DFT results

bare (111)-oriented Al, band of the skeletal bend at C bonded to Mo and O (mixed with the skeletal bend at Mo bonded to three Al and five C; the 2nd highest in wavenumber of 4 such; 4 modes per cell) at the reacting site after the step Mo(CO)6 → Mo(CO)5* + CO*, 1.1 nm² cell by r2SCAN+rVV10 (remark: not checked against measurements; the product may have lower forms) -> IIR per cell (E ⊥ surface) 0.0 km/mol
amorphous In-Ga-Zn oxide (In:Ga:Zn = 3:2:1), O atom (bonded to 2 In and 2 Zn; 3.69 Å from the defect) at interstitial H (charge +1; as a hydroxyl; nearest metals Zn at 2.4 Å, In at 2.5 Å, Zn at 2.5 Å, Ga at 2.6 Å and Zn at 2.7 Å) by r2SCAN (remark: not checked against measurements; a learned potential made the glass; without the cell's charged background, about 0.2 eV higher per unit of positive charge; with the core hole its sign may differ) -> initial-state oxygen 1s core-electron binding energy minus its mean value in the film without defects 0.51 eV, ΔEB(O 1s, initial state) with respect to the same site in the defect-free cell 0.07 eV
adsorbate-free (1-102) surface of alpha-phase Al2O3, etch step *Al + *OH + HCl(g) → *Al-Cl + H2O(g) (HCl turning OH into H2O; once the site has reacted with 1 HCl), 1.22 nm² cell by HSE06-D3(BJ)//r2SCAN+rVV10 -> calculated electronic gap of the starting thin slab model, counting surface states 5.71 eV, slab valence band maximum (VBM) including surface states, relative to vacuum, before reaction -7.78 eV, pre-reaction lowest unoccupied energy level of the slab with respect to vacuum -2.07 eV, calculated electronic band gap of the thin slab model at the end of the step, including surface states, with any evolved gas removed 5.14 eV, vacuum-referenced energy of the slab's highest occupied state after reaction and desorption of any volatile product -7.58 eV, position of the slab's lowest empty electronic level after the step and loss of any gaseous product (vacuum level set to zero) -2.45 eV
elementary step Mo(NH3)I3* → Mo(NH2)I3* + H* on β-Mo2N(001) (Mo/N termination) by harmonic transition-state theory on optB88-vdW//rev-vdW-DF2 (remark: the same calculation in rev-vdW-DF2 missed its lab check on barriers; the program warned about an electronic state; close to its periodic image, so may depend on the cell's size; only an estimate, as no saddle converged) -> 300 °C reverse rate constant per site at unit coverages, log10(k/s⁻¹) -4.0
fluorinated monoclinic HfO2(001), 7.6 nm⁻² bridging F, then 0.9 nm⁻² O swapped for 2 F each, recoil ejection of HfF4 from the surface, kick along the outward normal to the group HfF4 as a whole with ligands that it shared with its neighbours, which has 3 Hf-O and 3 F-Hf bonds to the surface and whose Hf lies 1.70 Å below the highest atom, 1.06 nm² cell at 0 K by r2SCAN -> average net atomic charge (Bader) per O atom bonded to it before the recoil is applied -1.32 e
V_Se–Rh_Pt defect complex in free-standing 1L 1T-PtSe2 by rev-vdW-DF2 (remark: depends on the cell's size; not checked against measurements) -> complex binding energy (neutral pair from neutral constituents, positive = bound) 0.40 eV
amorphous In-Ga-Zn oxide (In:Ga:Zn = 2:1:1), defect-free by LAK on r2SCAN geometries (remark: such values missed their lab check; a learned potential made the glass) -> ensemble average of the mean ¹⁷O C_Q magnitude over 8 quenched structures 3.27 MHz, lower end of the range of mean ¹⁷O C_Q magnitudes across 8 quenched samples 2.99 MHz, average absolute oxygen-17 quadrupole coupling constant C_Q (largest of 8 quenched samples) 3.53 MHz, 1σ scatter of the mean absolute C_Q = e²qQ/h of ¹⁷O over 8 quenched samples 0.19 MHz, mean magnitude of the ⁶⁷Zn nuclear quadrupole coupling constant C_Q, averaged over 8 quenched samples 23.0 MHz, minimum mean magnitude of the ⁶⁷Zn nuclear quadrupole coupling constant C_Q over 8 quenched samples 20.3 MHz
gas-phase N2H4 activation by IrCl3 through oxidative addition to yield Ir(NH2)2Cl3 by ωB97M-V//ωB97X-D3(BJ) (remark: this method missed its lab check on activation energies; DFT didn't confirm the whole path; part of the path wasn't followed, so the barrier may be higher; strong spin-orbit coupling is left out) -> enthalpy of the singlet transition state for step 2 of 2 relative to the separated reactants at 298 K -156.5 kJ/mol